| Formula | Symmetry | Functional | Result |
|---|---|---|---|
| UGaCl6 | No. 12 | r2SCAN+rVV10 | electron effective mass m* 9.70 m₀ |
| Au2PtLa3 | No. 71 | r2SCAN | hyperbolic spectral bandwidth Δ(ħω) 0.00 eV; mean imaginary dielectric constant ε₂ due to interband transitions at wavelengths of 800 to 2500 nm 39 |
| Zn2GeF8 | C2/m | r2SCAN | calculated electronic band gap 4.7 eV |
| TlK4F5 | No. 87 | r2SCAN shifted to the HSE06 gap | refractive index n (λ → ∞) 1.55; clamped-ion dielectric permittivity ε(∞) 2.41; real refractive index (589 nm) 1.57; static electronic birefringence 0.014; birefringence at a wavelength of 589 nm 0.018; Abbe number 37 |